Calculated properties

Within BLYP, cubic Laves phase Co2Nb ((001) in-plane biaxial strain of +3%, no out-of-plane cell relaxation) is found to have a mean density of states in a window of roughly ±0.2 eV centred on E_F of 1.901 states/eV per atom, a ΔE vs. the undeformed cell of 31.79 meV/atom and a half-trace of the in-plane stress tensor (compression negative) of 11.97 GPa.
Within DFT (r2SCAN), In3Zn3As2PTe3 [Cm, no. 8] is found to have an electron band mass of 0.06 mₑ.
Ga2Ag3Ca [Cmmm, no. 65] was studied in DFT (r2SCAN), where its mean density of states in a window of roughly ±0.2 eV centred on E_F equals 0.325 states/eV per atom.
Within DFT (r2SCAN), B2PAs [P-4m2, no. 115] is found to have a mean atomic volume of 12.6 Å3/atom.
ordered Sr0.5Ca0.5Te [P4/mmm, no. 123] was studied in DFT (LDA), where its calculated band-gap energy equals 1.58 eV.
WRh7 [Fm-3m] was studied in GFN1-xTB (tight binding) (remark: without LO-TO splitting), where its highest phonon wavenumber at q = 0 (without LO–TO splitting) equals 220 cm^-1.
Within DFT (r2SCAN), V2Ta2CN [Pm, no. 6] is found to have a mean atomic volume of 12.2 Å3/atom.
TiNa2Cs2Te4 [C222, no. 21] was studied in DFT (PBEsol), where its hole conductivity effective mass (directional harmonic mean) equals 0.822 mₑ.
Within HSEsol, CuAt [F-43m, no. 216] is found to have a calculated band-gap energy of 1.25 eV.
Cu4Sc3Si2 [P-62m, no. 189] (using the Sc3Zn4Si2 cell parameters) was studied in DFT (PBEsol), where its mean density of states in a window of roughly ±0.2 eV centred on E_F equals 0.607 states/eV per atom.
Within DFT (r2SCAN), Ba3MoO6 [C2/m] is found to have a calculated band-gap energy of 2.35 eV.
NiPtZr2Ge2 [P-4m2, no. 115] was studied in DFT (PBEsol) (remark: without LO-TO splitting), where its highest phonon wavenumber at q = 0 (without LO–TO splitting) equals 248 cm^-1.
InZnAuY [F-43m, no. 216] (using the ScAuZnIn cell parameters) was studied in SCAN+rVV10, where its mean density of states in a window of roughly ±0.2 eV centred on E_F equals 0.246 states/eV per atom and its mean Fermi velocity ⟨v_F⟩ equals 10.59 10⁵ m/s.
ordered Cd0.5Hg0.5S0.25Se0.5Te0.25 [Amm2, no. 38] was studied in Stillinger-Weber (force field) (remark: without LO-TO splitting), where its highest phonon wavenumber at q = 0 (without LO–TO splitting) equals 333 cm^-1.
Within optB88-vdW, filled β-cristobalite-type CsTaN2 [Fd-3m] is found to have a mean atomic volume of 22.3 Å3/atom.
GaBa [R-3m, no. 166] (uniaxial strain ∥ [11-20]: +3%, transverse dimensions constant) was studied in DFT (PBEsol), where its ΔE vs. the undeformed cell equals 5.915 meV/atom and its tension-positive uniaxial stress equals 1.629 GPa.
Ba2HFCl2 [P-4m2, no. 115] was studied in vdW-DF2, where its electron band mass equals 0.60 mₑ.
Within DFT (r2SCAN), Pt2P3N [P2_1, no. 4] is found to have a lattice parameter a of 5.525 Å, a lattice parameter b of 5.537 Å, a c-axis lattice parameter of 5.570 Å, a ρ of 9.688 g/cm³, an average nearest-neighbor distance ⟨d_NN⟩ of 2.043 Å and a conventional unit-cell parameter β of 90.44 degrees.
C54 titanium digermanide (biaxial ε_∥ = +0.5%, (001) plane) was studied in HSE03, where its mean density of states in a window of roughly ±0.2 eV centred on E_F equals 0.293 states/eV per atom, its ΔE vs. the undeformed cell equals 0.400 meV/atom and its half-trace of the in-plane stress tensor (compression negative) equals 0.932 GPa.
Within hybrid DFT (HSE06), ZnAgNiY [R3m, no. 160] (remark: without LO-TO splitting) is found to have a highest phonon wavenumber at q = 0 (without LO–TO splitting) of 192 cm^-1.
Within MACE-MPA-0 (machine-learned potential), Na2CsSb [R3m, no. 160] (remark: without LO-TO splitting) is found to have a highest phonon wavenumber at q = 0 (without LO–TO splitting) of 176 cm^-1.
Cu2Mg2Sr [I4/mmm, no. 139] was studied in DFT (r2SCAN), where its mean density of states in a window of roughly ±0.2 eV centred on E_F equals 0.526 states/eV per atom.
Within DFT (PBEsol), ordered Ga0.2Al0.8P0.4As0.6 [I-4m2, no. 119] (-1.5% strain applied along the [110] axis) is found to have a mean atomic volume of 21.7 Å3/atom.
HgMg2O3 [P4/nmm, no. 129] was studied in DFT (PBEsol) (remark: doubtful: the cell is unstable against strain in DFT), where its elastic constant C11 equals 243.9 GPa, its elastic constant C12 equals 94.78 GPa, its elastic constant C13 equals 63.58 GPa, its elastic constant C33 equals 127.7 GPa and its elastic constant C44 equals -36.28 GPa.